First-principles data

the gas-phase dissociative electron attachment e⁻ + Ge(SH)4 → Ge(SH)3 + SH⁻ by CCSD(T)//ωB97X-D3(BJ) (remark: not checked against measurements) => thermochemical threshold at 0 K 0.87 eV
dissociative electron ionisation of isolated Ru(CO)2(PH3) (products: Ru(CO)2, PH3⁺, 2 e⁻) by PBE0-D3(BJ)//ωB97X-D3(BJ) (remark: not checked against measurements) => thermochemical threshold at 0 K 11.18 eV
the gas-phase dissociative ionization e⁻ + BCl2(OtBu) → BCl(OtBu) + Cl⁺ + 2 e⁻ by r2SCAN-D4//ωB97X-D3(BJ) (remark: not checked against measurements) => thermochemical threshold at 0 K 17.95 eV
the gas-phase dissociative electron attachment e⁻ + MeCp → C6H6 (SMILES CC1=CC=C[C]1) + H⁻, parent molecule: methylcyclopentadienyl radical by r2SCAN-D4//ωB97X-D3(BJ) (remark: not checked against measurements) => thermochemical threshold at 0 K 4.01 eV
the gas-phase dissociative ionization e⁻ + Mo(C2H4)(CO) → Mo(C2H4) + CO⁺ + 2 e⁻ by r2SCAN-D4//ωB97X-D3(BJ) (remark: not checked against measurements; a ground state's spin is unsure) => thermochemical threshold at 0 K 15.30 eV
ion-pair production in the gas phase (e + GaCl2(OSiH3) → GaCl(OSiH3)⁺ + Cl⁻ + e) by ωB97M-V//ωB97X-D3(BJ) (remark: not checked against measurements) => thermochemical threshold at 0 K 8.41 eV
gas-phase dissociative ionization e⁻ + Pt(allyl)2 → Pt(allyl) + allyl⁺ + 2 e⁻ by B2GP-PLYP-D3(BJ)//ωB97X-D3(BJ) (remark: not checked against measurements) => thermochemical threshold at 0 K 12.15 eV
gas-phase DEA reaction CH2FO + e⁻ → HCOF⁻ + H, parent molecule: fluoromethoxy radical by PBE0-D3(BJ)//ωB97X-D3(BJ) (remark: not checked against measurements) => thermochemical threshold at 0 K 1.07 eV
the gas-phase dissociative electron attachment e⁻ + VO(NH2)2 → V(NH2)2⁻ + O by r2SCAN-D4//ωB97X-D3(BJ) (remark: not checked against measurements; a ground state's spin is unsure) => thermochemical threshold at 0 K 6.72 eV
gas-phase dissociative ionization e⁻ + FeCpCl(CO)2 → FeCpCl(CO) + CO⁺ + 2 e⁻ by ωB97M-V//ωB97X-D3(BJ) (remark: not checked against measurements; a ground state's spin is unsure) => thermochemical threshold at 0 K 15.01 eV
the gas-phase dissociative ionization e⁻ + SnMe3Br → SnMe2Br + CH3⁺ + 2 e⁻ by ωB97M-V//ωB97X-D3(BJ) (remark: not checked against measurements) => thermochemical threshold at 0 K 12.67 eV
gas-phase dissociative electron attachment e⁻ + SiH2Ph → SiHPh + H⁻ by CCSD(T)//ωB97X-D3(BJ) (remark: not checked against measurements) => thermochemical threshold at 0 K 2.04 eV